Computed values

When amorphous Hf42Te58 oxide is calculated with r2SCAN+rVV10 (remark: a learned potential made the glass; this method failed its lab check; its conductivities tend to be low), the Allen-Feldman thermal conductivity (100 K) is 0.293 W/(m K), the Allen-Feldman thermal conductivity (150 K) is 0.385 W/(m K), the Allen-Feldman thermal conductivity (200 K) is 0.453 W/(m K), the Allen-Feldman thermal conductivity (250 K) is 0.503 W/(m K), the Allen-Feldman thermal conductivity (400 K) is 0.586 W/(m K) and the Allen-Feldman thermal conductivity (500 K) is 0.613 W/(m K). When amorphous Ta₀.₉₄Hf₀.₀₆O₂.₄₇ is calculated with r2SCAN+rVV10 (remark: a learned potential made the glass; this method failed its lab check; its conductivities tend to be low), the Allen-Feldman thermal conductivity (100 K) is 0.346 W/(m K), the Allen-Feldman thermal conductivity (150 K) is 0.463 W/(m K), the Allen-Feldman thermal conductivity (200 K) is 0.548 W/(m K), the Allen-Feldman thermal conductivity (250 K) is 0.611 W/(m K), the Allen-Feldman thermal conductivity (400 K) is 0.720 W/(m K) and the Allen-Feldman thermal conductivity (500 K) is 0.756 W/(m K).